TiRuPtAl (space group #119) by hybrid DFT (HSE06) -> N(E) within ~0.4 eV of E<sub>F</sub> 0.208 states/eV per atom, maximum zone-centre vibrational frequency of the computational cell 398.9 cm^-1
La<sub>3</sub>Bi<sub>6</sub>SbAs<sub>2</sub> (space group #12), (010) plane strained biaxially by -1% by r2SCAN+SOC -> N(E) within ~0.4 eV of E<sub>F</sub> 0.576 states/eV per atom
PdPt<sub>3</sub>Ni<sub>4</sub>Ge<sub>2</sub>Si<sub>2</sub> (space group #107) by r2SCAN+rVV10 -> N(E) within ~0.4 eV of E<sub>F</sub> 0.180 states/eV per atom, energy relative to the composition-weighted average of Pt<sub>2</sub>Ni<sub>2</sub>GeSi and Pd<sub>2</sub>Ni<sub>2</sub>GeSi in their P4mm forms -1.403 meV per atom
Zr4V2CN5 (space group P3m1) by hybrid DFT (HSE06) -> N(E) within ~0.4 eV of E<sub>F</sub> 0.328 states/eV per atom
HfTa<sub>2</sub>Nb<sub>3</sub>N<sub>6</sub> (space group #187) by DFT (PBEsol) -> N(E) within ~0.4 eV of E<sub>F</sub> 0.229 states/eV per atom, Hill shear modulus 201.9 GPa, Hill-averaged Young's modulus 504.8 GPa, C<sub>11</sub> 613.8 GPa, C<sub>12</sub> 222.6 GPa, C<sub>13</sub> 176.1 GPa
Ba<sub>3</sub>CaFe<sub>2</sub>Se<sub>9</sub> (space group #156) by HISS (remark: not the ground state) -> N(E) within ~0.4 eV of E<sub>F</sub> 0.269 states/eV per atom, spin polarization around the Fermi energy -1.46 %, largest on-site spin moment 3.780 Bohr magnetons
Ti<sub>6</sub>Al<sub>3</sub>CN<sub>2</sub> (space group #12), cell parameters taken from Hf<sub>6</sub>Al<sub>3</sub>CN<sub>2</sub> by HSE12s -> N(E) within ~0.4 eV of E<sub>F</sub> 0.508 states/eV per atom
alpha-MoB<sub>2</sub> by r2SCAN+D3(BJ)-ATM+SOC -> N(E) within ~0.4 eV of E<sub>F</sub> 0.466 states/eV per atom
In<sub>5</sub>GaN<sub>6</sub> (space group #10) by DFT-LDA -> N(E) within ~0.4 eV of E<sub>F</sub> 0.180 states/eV per atom
WPO<sub>4</sub> (space group #38) by DFT (PBEsol) -> N(E) within ~0.4 eV of E<sub>F</sub> 0.315 states/eV per atom, Hill shear modulus 45.89 GPa, Hill-averaged Young's modulus 123.6 GPa, maximum zone-centre vibrational frequency of the computational cell 999.2 cm^-1, ν<sub>H</sub> 0.347, aggregate compressional wave velocity V<sub>P</sub> 6.277 km/s
Sr6Ag3Al2Sn (space group C2) by DFT (PBEsol) -> N(E) within ~0.4 eV of E<sub>F</sub> 0.774 states/eV per atom, maximum zone-centre vibrational frequency of the computational cell 227.3 cm^-1, energy relative to the composition-weighted average of Sr<sub>2</sub>AgAl and Sr<sub>2</sub>AgSn in their Amm2 forms -1.021 meV per atom
Ru<sub>4</sub>Zr<sub>3</sub>Ge (space group #229) by DFT (PBEsol) -> N(E) within ~0.4 eV of E<sub>F</sub> 0.231 states/eV per atom, Hill shear modulus 90.95 GPa, Hill-averaged Young's modulus 238.3 GPa, maximum zone-centre vibrational frequency of the computational cell 256.8 cm^-1, energy relative to the composition-weighted average of RuGe and RuZr in their Pm-3m forms -54.72 meV per atom, ν<sub>H</sub> 0.310
Zr<sub>4</sub>Ta<sub>4</sub>SiGe<sub>3</sub> (space group #38) by rMS-RPBEl -> N(E) within ~0.4 eV of E<sub>F</sub> 0.495 states/eV per atom
Hf<sub>8</sub>Ag<sub>2</sub>CuNi (space group #139) by vdW-DF-cx -> N(E) within ~0.4 eV of E<sub>F</sub> 0.592 states/eV per atom
TaSn<sub>3</sub>S<sub>4</sub>Se<sub>4</sub> (space group #156) by r2SCAN+D3(BJ) -> N(E) within ~0.4 eV of E<sub>F</sub> 0.268 states/eV per atom
Al<sub>6</sub>N<sub>4</sub>PAs (space group #156), cell parameters taken from Ga<sub>6</sub>N<sub>4</sub>PAs by DFT (r2SCAN) -> N(E) within ~0.4 eV of E<sub>F</sub> 0.059 states/eV per atom
SrPtGe<sub>3</sub> (space group #42) by AM05 -> N(E) within ~0.4 eV of E<sub>F</sub> 0.311 states/eV per atom
Ni<sub>9</sub>GaGe<sub>2</sub> (space group #164) by DFT-LDA -> N(E) within ~0.4 eV of E<sub>F</sub> 0.935 states/eV per atom, largest on-site spin moment 0.000 Bohr magnetons
V<sub>6</sub>Mo<sub>3</sub>ZnSn<sub>2</sub> (space group #71), cell parameters taken from V<sub>6</sub>Mo<sub>3</sub>Al<sub>2</sub>Zn by DFT (r2SCAN) -> N(E) within ~0.4 eV of E<sub>F</sub> 1.067 states/eV per atom
HfTiGa2Sb2 (space group #74) by hybrid DFT (HSE06) -> N(E) within ~0.4 eV of E<sub>F</sub> 0.601 states/eV per atom, maximum zone-centre vibrational frequency of the computational cell 229.2 cm^-1, energy relative to the composition-weighted average of TiGaSb and HfGaSb in their P4/nmm forms 19.77 meV per atom
Ta<sub>2</sub>WZrSe<sub>8</sub> (space group #156) by v2-sregTM -> N(E) within ~0.4 eV of E<sub>F</sub> 0.450 states/eV per atom
BaSr<sub>2</sub>Cu<sub>3</sub>O<sub>6</sub> (space group #12) by DFT-LDA -> N(E) within ~0.4 eV of E<sub>F</sub> 0.287 states/eV per atom
Ba<sub>2</sub>Zn<sub>4</sub>Al<sub>2</sub>SiGe (space group #38) by DFT-LDA -> N(E) within ~0.4 eV of E<sub>F</sub> 0.334 states/eV per atom
Y<sub>4</sub>ZrNbZn<sub>6</sub> (space group #12) by vdW-DF-cx -> N(E) within ~0.4 eV of E<sub>F</sub> 0.852 states/eV per atom
Ba<sub>4</sub>Pt<sub>2</sub>ZnCuSb<sub>4</sub> (space group #44), uniaxial strain ∥ [001]: -1% by r2SCAN+D3(BJ)-ATM -> N(E) within ~0.4 eV of E<sub>F</sub> 0.214 states/eV per atom, total energy per atom referenced to zero strain 0.824 meV per atom, σ (uniaxial, tension positive) -0.954 GPa
TiMnGa2 (space group P4/mmm) by DFT-LDA -> N(E) within ~0.4 eV of E<sub>F</sub> 0.679 states/eV per atom, spin polarization around the Fermi energy -2.18 %, largest on-site spin moment 2.723 Bohr magnetons
FeS (space group P63/mmc) by AM05+SOC -> N(E) within ~0.4 eV of E<sub>F</sub> 1.169 states/eV per atom
C14 Be<sub>2</sub>W by DFT-LDA -> N(E) within ~0.4 eV of E<sub>F</sub> 0.246 states/eV per atom
HfWTiN<sub>3</sub> (space group #164) by hybrid DFT (HSE06) -> N(E) within ~0.4 eV of E<sub>F</sub> 0.362 states/eV per atom
VCr<sub>2</sub> (space group #227) by r2SCAN+rVV10 -> N(E) within ~0.4 eV of E<sub>F</sub> 1.157 states/eV per atom
LuCo<sub>2</sub> (space group #141) by PBEsol+SOC -> N(E) within ~0.4 eV of E<sub>F</sub> 1.234 states/eV per atom, largest on-site spin moment 1.019 Bohr magnetons, maximum on-site orbital magnetic moment (absolute value) 0.080 Bohr magnetons
LaYSeS (space group #8) by optB86b-vdW -> N(E) within ~0.4 eV of E<sub>F</sub> 0.489 states/eV per atom